Calculated properties

When TaNbCS (Imm2) is calculated with PET-OMAD-S (machine-learned potential), the Debye temperature from elastic constants is 526.1 K.
We ran MACE-MPA-0 (machine-learned potential) on Ni2SnBi intermetallic (P-6m2) (superlattice with 1/1 periodicity) and found that its Debye temperature from elastic constants is 258.8 K.
We ran PET-OMAD-S (machine-learned potential) on InGaSeS (Pm) (superlattice with 1/1 periodicity) and found that its Debye temperature from elastic constants is 224.9 K.
We ran PET-MAD-S 1.6 (machine-learned potential) on Cs2SnBr3Cl3 (R3m) (1 + 1 superlattice) and found that its Debye temperature from elastic constants is 117.0 K.
We ran SevenNet-0 (machine-learned potential) on the barium strontium oxide BaSrO4 (Amm2) (superlattice with 1/1 periodicity) and found that its Debye temperature from elastic constants is 203.6 K.
When PdPtAs4 (C2) (2 + 2 superlattice) is calculated with DFT-PBEsol, the Debye temperature from elastic constants is 291.9 K.
We ran MACE-MPA-0 (machine-learned potential) on In2Ga2P2SbAs (Pmm2) (1 + 1 superlattice) and found that its Debye temperature from elastic constants is 258.4 K.
We ran MACE-MPA-0 (machine-learned potential) on InGaNAs (Pm) (1 + 1 superlattice) and found that its Debye temperature from elastic constants is 258.7 K.
We ran PET-OMat-S (machine-learned potential) on CaLaPbSn5 intermetallic (Pmm2) (superlattice with 1/1 periodicity) and found that its Debye temperature from elastic constants is 178.8 K.
We ran PET-OMat-S (machine-learned potential) on the yttrium gold tin germanide Y2Au2SnGe (P3m1) (superlattice with 1/1 periodicity) and found that its Debye temperature from elastic constants is 246.8 K.
When TiPtSiGe (Pm) (superlattice with 1/1 periodicity) is calculated with PET-OMAD-S (machine-learned potential), the Debye temperature from elastic constants is 314.6 K.
When SnGe3Se4 (Cm) is calculated with PET-OMat-S (machine-learned potential), the Debye temperature from elastic constants is 208.4 K.
When Ni2SeS (P-6m2) (superlattice with 1/1 periodicity) is calculated with PET-OMat-S (machine-learned potential), the Debye temperature from elastic constants is 219.3 K.
When Ba2Sr2TeSe3 (P4/mmm) (superlattice with 1/1 periodicity) is calculated with PET-OMat-S (machine-learned potential), the Debye temperature from elastic constants is 216.4 K.
We ran Stillinger-Weber (force field) on Cd2ZnSe2Te (Imm2) and found that its Debye temperature from elastic constants is 240.4 K.
We ran PET-MAD-S 1.6 (machine-learned potential) on Al2NP (P3m1) and found that its Debye temperature from elastic constants is 666.5 K.
When WTeO6 (R32) (superlattice with 2/2 periodicity) is calculated with DFT-PBEsol, the Debye temperature from elastic constants is 530.5 K.
When the vanadium nickel silicide V6NiSi (Pm-3) (superlattice with 1/1 periodicity) is calculated with MACE-MPA-0 (machine-learned potential), the Debye temperature from elastic constants is 487.5 K.
When InGaPAs (Pmm2) (superlattice with 1/1 periodicity) is calculated with PET-OMAD-S (machine-learned potential), the Debye temperature from elastic constants is 290.5 K.
When TaNb3BiAsP2 (Pmm2) (1 + 1 superlattice) is calculated with PET-OMAD-S (machine-learned potential), the Debye temperature from elastic constants is 330.6 K.
When the iron nickel platinum boride Fe2NiPtB4 (Pm) (superlattice with 1/1 periodicity) is calculated with PET-OMat-S (machine-learned potential), the Debye temperature from elastic constants is 519.5 K.